First-principles data

According to r2SCAN meta-GGA, O on Se's site next to Ta on W's site in 2H-WSe2 in P63/mmc (2H polytype, at the measured lattice, charge -1, Cs symmetry, local vibrational mode: the highest of 4) has an isotopic shift in harmonic frequency when the defect's ¹⁶O is replaced by ¹⁸O of -28.0 1/cm.